Simulation summary

Within PBEsol, monoclinic HfO2 (P21/c) alloyed with Zr at 50% of the metal sites (fully relaxed, single Hf16Zr16O64 SQS) is found to have a shortest edge length of the pseudo-cubic unit cell of 5.112 angstrom, a middle pseudocubic lattice parameter of 5.194 angstrom and a length of the longest pseudocubic cell edge of 5.283 angstrom.
Within HSE06, La-doped tetragonal (P42/nmc) Hf0.5Zr0.5O2 with La on 18.8% of cation sites and compensating vacancies on 4.69% of O sites (fully relaxed, single Hf13Zr13La6O61 SQS) (remark: not checked against measurements; the tetragonal cell is distorted, and is tetragonal only on average; nearer to cubic than to tetragonal) is found to have a shortest edge length of the pseudo-cubic unit cell of 5.199 angstrom, a middle pseudocubic lattice parameter of 5.204 angstrom and a length of the longest pseudocubic cell edge of 5.204 angstrom.
Mg-doped tetragonal (P42/nmc) ZrO2 with Mg on 3.12% of cation sites and compensating vacancies on 1.56% of O sites (polar-phase (001) in-plane lattice, ε∥ = -3%, this phase in its lowest-energy epitaxial orientation, single quasirandom Zr31MgO63 supercell) was studied in r2SCAN (remark: not checked against measurements), where its shortest edge length of the pseudo-cubic unit cell equals 4.918 angstrom, its middle pseudocubic lattice parameter equals 5.119 angstrom and its length of the longest pseudocubic cell edge equals 5.253 angstrom.
Within LDA, Cd:ZrO2 in the antipolar Pbca phase, 9.38 cation% Cd, with compensating V_O on 4.69% of O sites (fully relaxed, single Zr29Cd3O61 SQS) (remark: not checked against measurements) is found to have a shortest edge length of the pseudo-cubic unit cell of 5.014 angstrom, a middle pseudocubic lattice parameter of 5.079 angstrom and a length of the longest pseudocubic cell edge of 5.164 angstrom.
vacancy-compensated Ga-doped ZrO2 (monoclinic, P21/c) with 6.25% Ga on cation sites and 1.56% vacancies on O sites (polar-phase (001) in-plane lattice, ε∥ = -1%, this phase in its lowest-energy epitaxial orientation, single quasirandom Zr30Ga2O63 supercell) was studied in r2SCAN (remark: not checked against measurements), where its shortest edge length of the pseudo-cubic unit cell equals 5.011 angstrom, its middle pseudocubic lattice parameter equals 5.228 angstrom and its length of the longest pseudocubic cell edge equals 5.352 angstrom.
Within r²SCAN+rVV10, monoclinic HfO2 (P21/c) alloyed with Al and Nb at 6.25% and 6.25% of the metal sites, respectively (polar-phase (001) in-plane lattice, ε∥ = -2%, this phase in its lowest-energy epitaxial orientation, single quasirandom Hf28Al2Nb2O64 supercell) (remark: not checked against measurements) is found to have a shortest edge length of the pseudo-cubic unit cell of 4.879 angstrom, a middle pseudocubic lattice parameter of 5.130 angstrom and a length of the longest pseudocubic cell edge of 5.307 angstrom.
vacancy-compensated Mg-doped Hf0.5Zr0.5O2 (monoclinic, P21/c) with 6.25% Mg on cation sites and 3.12% vacancies on O sites (polar-phase (001) in-plane lattice, ε∥ = -2%, this phase in its lowest-energy epitaxial orientation, single quasirandom Hf15Zr15Mg2O62 supercell) was studied in LDA (remark: not checked against measurements), where its shortest edge length of the pseudo-cubic unit cell equals 4.902 angstrom, its middle pseudocubic lattice parameter equals 5.063 angstrom and its length of the longest pseudocubic cell edge equals 5.318 angstrom.
magnesium-doped Hf0.5Zr0.5O2 in the polar Pca2_1 phase, Mg on 3.12% of cation sites with compensating V_O on 1.56% of O sites (polar-phase (111) in-plane lattice, ε∥ = -1%, this phase in its lowest-energy epitaxial orientation, single quasirandom Zr16Hf15MgO63 supercell) was studied in PBEsol (remark: not checked against measurements), where its shortest edge length of the pseudo-cubic unit cell equals 5.024 angstrom, its middle pseudocubic lattice parameter equals 5.050 angstrom and its length of the longest pseudocubic cell edge equals 5.212 angstrom.
Within LDA, Sr-doped tetragonal (P42/nmc) Hf0.5Zr0.5O2 with Sr on 3.12% of cation sites and compensating vacancies on 1.56% of O sites (polar-phase (001) in-plane lattice, ε∥ = -1%, this phase in its lowest-energy epitaxial orientation, single quasirandom Zr16Hf15SrO63 supercell) (remark: not checked against measurements) is found to have a shortest edge length of the pseudo-cubic unit cell of 4.953 angstrom, a middle pseudocubic lattice parameter of 5.053 angstrom and a length of the longest pseudocubic cell edge of 5.155 angstrom.
Within r²SCAN+rVV10, monoclinic ZrO2 (P21/c) alloyed with Sn at 18.8% of the metal sites (fully relaxed, single Zr26Sn6O64 SQS) (remark: not checked against measurements) is found to have a shortest edge length of the pseudo-cubic unit cell of 5.145 angstrom, a middle pseudocubic lattice parameter of 5.151 angstrom and a length of the longest pseudocubic cell edge of 5.374 angstrom.
Within r2SCAN, tetragonal HfO2 (P42/nmc) whose cation sites are 6.25% Al and 3.12% Si and whose O sites are 1.56% vacant for charge compensation (fully relaxed, single Hf29Al2SiO63 SQS) (remark: not checked against measurements; the tetragonal cell is distorted, and is tetragonal only on average) is found to have a shortest edge length of the pseudo-cubic unit cell of 5.034 angstrom, a middle pseudocubic lattice parameter of 5.056 angstrom and a length of the longest pseudocubic cell edge of 5.196 angstrom.
the tetragonal polymorph of Hf0.5Zr0.5O2 (P42/nmc) with 6.25% of its cation sites taken by In and 6.25% by Ta (fully relaxed, single Hf14Zr14In2Ta2O64 SQS) was studied in r²SCAN+rVV10 (remark: not checked against measurements), where its shortest edge length of the pseudo-cubic unit cell equals 5.064 angstrom, its middle pseudocubic lattice parameter equals 5.070 angstrom and its length of the longest pseudocubic cell edge equals 5.207 angstrom.
Within LDA, aluminum-doped HfO2 in the polar Pca2_1 phase, Al on 6.25% of cation sites with compensating V_O on 1.56% of O sites (polar-phase (111) in-plane lattice, ε∥ = -2%, this phase in its lowest-energy epitaxial orientation, single quasirandom Hf30Al2O63 supercell) (remark: not checked against measurements; the best-oriented polar phase is strongly distorted) is found to have a shortest edge length of the pseudo-cubic unit cell of 4.971 angstrom, a middle pseudocubic lattice parameter of 4.983 angstrom and a length of the longest pseudocubic cell edge of 5.137 angstrom.
Within r²SCAN+rVV10, Pr-doped tetragonal (P42/nmc) HfO2 with Pr on 12.5% of cation sites and compensating vacancies on 3.12% of O sites (fully relaxed, single Hf28Pr4O62 SQS) (remark: not checked against measurements; the tetragonal cell is distorted, and is tetragonal only on average) is found to have a shortest edge length of the pseudo-cubic unit cell of 5.114 angstrom, a middle pseudocubic lattice parameter of 5.123 angstrom and a length of the longest pseudocubic cell edge of 5.181 angstrom.
antipolar orthorhombic (Pbca) ZrO2 with La on 12.5% of the cation sites, Si on 6.25% of the cation sites and compensating vacancies on 3.12% of the O sites (stress-free, one quasi-random Zr26La4Si2O62 cell) was studied in r2SCAN (remark: not checked against measurements), where its shortest edge length of the pseudo-cubic unit cell equals 5.114 angstrom, its middle pseudocubic lattice parameter equals 5.176 angstrom and its length of the longest pseudocubic cell edge equals 5.322 angstrom.
Ba:HfO2 in the antipolar Pbca phase, 3.12 cation% Ba, with compensating V_O on 1.56% of O sites (polar-phase (111) in-plane lattice, ε∥ = +2%, this phase in its lowest-energy epitaxial orientation, single quasirandom Hf31BaO63 supercell) was studied in PBEsol (remark: not checked against measurements), where its shortest edge length of the pseudo-cubic unit cell equals 5.059 angstrom, its middle pseudocubic lattice parameter equals 5.113 angstrom and its length of the longest pseudocubic cell edge equals 5.287 angstrom.
antipolar orthorhombic (Pbca) ZrO2 with Ge on 3.12% of the cation sites and uncompensated vacancies on 1.56% of the O sites (stress-free, one quasi-random Zr31GeO63 cell) was studied in r²SCAN+rVV10 (remark: not checked against measurements), where its shortest edge length of the pseudo-cubic unit cell equals 5.027 angstrom, its middle pseudocubic lattice parameter equals 5.098 angstrom and its length of the longest pseudocubic cell edge equals 5.268 angstrom.
antipolar orthorhombic (Pbca) Hf0.5Zr0.5O2 with Ce on 6.25% of the cation sites (clamped to the polar phase's (001) plane at -2% biaxial strain, in its own lowest orientation, one quasi-random Hf15Zr15Ce2O64 cell) was studied in PBEsol (remark: not checked against measurements), where its shortest edge length of the pseudo-cubic unit cell equals 4.960 angstrom, its middle pseudocubic lattice parameter equals 5.155 angstrom and its length of the longest pseudocubic cell edge equals 5.258 angstrom.
monoclinic HfO2 (P21/c) (coherent with the (111) plane of the polar phase at 0% biaxial strain, in its own most stable orientation) was studied in r²SCAN+rVV10 (remark: not checked against measurements; the monoclinic phase is strongly distorted), where its shortest edge length of the pseudo-cubic unit cell equals 5.048 angstrom, its middle pseudocubic lattice parameter equals 5.161 angstrom and its length of the longest pseudocubic cell edge equals 5.388 angstrom.
Ga-doped tetragonal (P42/nmc) Hf0.5Zr0.5O2 with Ga on 12.5% of cation sites and compensating vacancies on 3.12% of O sites (polar-phase (111) in-plane lattice, ε∥ = -2%, this phase in its lowest-energy epitaxial orientation, single quasirandom Hf14Zr14Ga4O62 supercell) was studied in PBEsol (remark: not checked against measurements; the tetragonal cell is distorted, and is tetragonal only on average), where its shortest edge length of the pseudo-cubic unit cell equals 5.031 angstrom, its middle pseudocubic lattice parameter equals 5.060 angstrom and its length of the longest pseudocubic cell edge equals 5.132 angstrom.
Within r2SCAN, Tb-doped tetragonal (P42/nmc) Hf0.5Zr0.5O2 with Tb on 12.5% of cation sites and compensating vacancies on 3.12% of O sites (fully relaxed, single Hf14Zr14Tb4O62 SQS) (remark: not checked against measurements; the tetragonal cell is distorted, and is tetragonal only on average; nearer to cubic than to tetragonal) is found to have a shortest edge length of the pseudo-cubic unit cell of 5.132 angstrom, a middle pseudocubic lattice parameter of 5.145 angstrom and a length of the longest pseudocubic cell edge of 5.152 angstrom.
Ga:Hf0.5Zr0.5O2 in the antipolar Pbca phase, 6.25 cation% Ga, with compensating V_O on 1.56% of O sites (polar-phase (111) in-plane lattice, ε∥ = +1%, this phase in its lowest-energy epitaxial orientation, single quasirandom Hf15Zr15Ga2O63 supercell) was studied in r2SCAN (remark: not checked against measurements), where its shortest edge length of the pseudo-cubic unit cell equals 5.038 angstrom, its middle pseudocubic lattice parameter equals 5.099 angstrom and its length of the longest pseudocubic cell edge equals 5.255 angstrom.
monoclinic HfO2 (P21/c) alloyed with Sn at 6.25% of the metal sites (polar-phase (111) in-plane lattice, ε∥ = 0%, this phase in its lowest-energy epitaxial orientation, single quasirandom Hf30Sn2O64 supercell) was studied in LDA (remark: not checked against measurements; the monoclinic phase is strongly distorted), where its shortest edge length of the pseudo-cubic unit cell equals 5.007 angstrom, its middle pseudocubic lattice parameter equals 5.122 angstrom and its length of the longest pseudocubic cell edge equals 5.338 angstrom.
P21/c monoclinic ZrO2 doped with Ge on 6.25% of cation sites, dopants filling adjacent cation planes in turn, planes normal to b of the polar phase (Zr30Ge2O64 cell at its equilibrium lattice parameters) was studied in HSE06 (remark: not checked against measurements), where its shortest edge length of the pseudo-cubic unit cell equals 5.132 angstrom, its middle pseudocubic lattice parameter equals 5.151 angstrom and its length of the longest pseudocubic cell edge equals 5.354 angstrom.